First-principles data

Crystal & Case & Theory & Remark & Result \\
\hline
gaseous PF2 & name: phosphorus difluoride & CCSD(T)//ωB97X-D3(BJ) & not checked against measurements & vertical ionization energy 9.11 eV; adiabatic ionization energy 8.82 eV; vertical electron affinity 0.52 eV; adiabatic electron affinity 0.74 eV; anion vertical detachment energy 0.99 eV \\
gaseous ZnH(SH) & name: hydrido(sulfanyl)zinc & r2SCAN-D4//ωB97X-D3(BJ) & not checked against measurements & vertical ionization energy 9.68 eV; adiabatic ionization energy 9.56 eV; adiabatic electron affinity 0.25 eV; anion vertical detachment energy 1.16 eV \\
gaseous ZnCl(NMe2) & name: chloro(dimethylamido)zinc & ωB97M-V//ωB97X-D3(BJ) & not checked against measurements & vertical ionization energy 8.09 eV; adiabatic ionization energy 7.90 eV; adiabatic electron affinity 0.58 eV; anion vertical detachment energy 1.80 eV \\
gaseous GaMe3(CO) & name: carbonyltrimethylgallium & PBE0-D3(BJ)//ωB97X-D3(BJ) & not checked against measurements & vertical ionization energy 9.12 eV; adiabatic ionization energy 8.21 eV; adiabatic electron affinity 0.56 eV; anion vertical detachment energy 1.48 eV \\
gaseous AlMe2(vinyl) & name: dimethyl(vinyl)aluminium & B2GP-PLYP-D3(BJ)//ωB97X-D3(BJ) & not checked against measurements & vertical ionization energy 9.76 eV; adiabatic ionization energy 8.85 eV \\
gaseous Co(SiH3)(CO)2 & name: dicarbonyl(silyl)cobalt & B2GP-PLYP-D3(BJ)//ωB97X-D3(BJ) & not checked against measurements; a ground state's spin is unsure & vertical ionization energy 8.28 eV; vertical electron affinity 0.98 eV \\
gaseous As(NMe2)2 & name: bis(dimethylamido)arsenic & PBE0-D3(BJ)//ωB97X-D3(BJ) & not checked against measurements & vertical ionization energy 6.40 eV; adiabatic ionization energy 5.85 eV; vertical electron affinity 0.28 eV; adiabatic electron affinity 0.78 eV; anion vertical detachment energy 1.12 eV \\
gaseous SbH2Ph & name: dihydrido(phenyl)antimony & r2SCAN-D4//ωB97X-D3(BJ) & not checked against measurements & vertical ionization energy 8.77 eV; adiabatic ionization energy 8.18 eV \\
gaseous GaF2I & name: difluoroiodogallium & ωB97M-V//ωB97X-D3(BJ) & - & vertical ionization energy 10.69 eV \\
gaseous Co(MeCp)H & name: hydrido(methylcyclopentadienyl)cobalt & PBE0-D3(BJ)//ωB97X-D3(BJ) & not checked against measurements & vertical ionization energy 8.07 eV; adiabatic ionization energy (the cation is rearranged) 7.30 eV; vertical electron affinity 0.72 eV; adiabatic electron affinity 0.91 eV; anion vertical detachment energy 0.96 eV \\
gaseous SeOCl2 & name: dichlorooxoselenium & CCSD(T)//ωB97X-D3(BJ) & not checked against measurements & vertical ionization energy 11.14 eV; adiabatic ionization energy 10.91 eV; vertical electron affinity 0.81 eV; anion vertical detachment energy 4.29 eV \\
gaseous SiMe2F & name: fluorodimethylsilicon & B2GP-PLYP-D3(BJ)//ωB97X-D3(BJ) & not checked against measurements & vertical ionization energy 7.93 eV; adiabatic ionization energy 6.72 eV; vertical electron affinity 0.45 eV; anion vertical detachment energy 1.63 eV \\